First-principles data

## cubic IrRuZrSc (F-43m, No. 216), Hf substituting for Sc, site fraction 1/8
BLYP results
remark: doubtful: it includes the strain energy of another functional's geometry
energy of substitution: 0.41 eV

## tetragonal Ir2Nb (I4_1/amd, No. 141)
DFT-LDA results
remark: doubtful: it includes the strain energy of another functional's geometry
E_form: -0.58 eV/atom

## (100) tetragonal PdTa surface (P4/nmm, No. 129), film 8.2 angstroms in thickness
WC results
WF: 3.80 eV

## MnTiF6 (R-3)
HSE06 hybrid DFT results
calculated widest DOS gap near the Fermi level EF: 3.638 eV
calculated occupied-unoccupied gap: 3.638 eV
maximum atom-resolved spin moment: 4.445 μ_B

## V2CS2 (P-3m1), neutral S-on-C antisite, 35-atom cell
HSE06+D3(BJ) results
DOS near EF (about ±0.4 eV): 0.304 states/eV per atom

## monoclinic MnMg2Cl6 (C2/m, No. 12), isolated sheet, 1-layer-thick film
r2SCAN meta-GGA results
E_vac − E_CBM: 3.76 eV

## rhombohedral HfMgO3 (R-3, No. 148), neutral antisite Hf on the Mg sublattice, periodic cell with 40 atoms
HSE06 hybrid DFT results
calculated widest DOS gap near the Fermi level EF: 5.539 eV
calculated occupied-unoccupied gap: 0.902 eV

## InGaAl2N4 (Amm2), neutral Ga vacancy, 32-atom cell
B3LYP results
remark: doubtful
calculated widest DOS gap near the Fermi level EF: 0.698 eV
calculated occupied-unoccupied gap: 0.698 eV

## monoclinic B4PAs2Sb (Cm, No. 8)
PET-MAD-S 1.6 (machine-learned potential) results
isotropic shear modulus μ (Hill approximation): 115.4 GPa
Hill Young's modulus EH: 269.0 GPa
Voigt-Reuss-Hill Poisson ratio ν_VRH: 0.166
Vickers hardness (empirical model): 17.43 GPa
longitudinal sound velocity vl (polycrystalline): 7.529 km s⁻¹
transverse elastic wave velocity in the polycrystal: 4.767 km s⁻¹

## cubic GaPtV6 (Pm-3, No. 200), Zn substituting for Ga, site fraction 1/4
PET-OMat-S (machine-learned potential) results
energy of substitution: 0.86 eV

## AlPSiS, neutral missing Si atom in a sheet, pure-element reservoirs, 48-atom supercell
r²SCAN+D4 results
energy of formation: 1.91 eV

## trigonal TiZrHf4N6 (P3, No. 143), neutral N interstitial, periodic cell with 36 atoms
r2SCAN meta-GGA results
largest displacement magnitude among host-lattice atoms: 0.587 Å

## monoclinic Al4Cu4WTa3 (Cm, No. 8)
optPBE-vdW results
DOS near EF (about ±0.4 eV): 0.426 states/eV per atom

## monoclinic V2ZrHfS8 (C2/m, No. 12)
HSE06+D3(BJ) results
remark: doubtful: it includes the strain energy of another functional's geometry
E_form: -1.43 eV/atom

## tetragonal AlZrSc (I4mm, No. 107), Hf substituting for Zr, site fraction 1/9
r²SCAN+SOC results
DOS near EF (about ±0.4 eV): 0.759 states/eV per atom

## monoclinic Cu5LaBa2S6 (C2/m, No. 12), neutral missing Cu atom (next to 1 Cu and 4 S), pure-element reservoirs, 42-atom supercell
PET-OMat-S (machine-learned potential) results
remark: doubtful: a label or description may not fit the structure that was computed
energy of formation: -0.08 eV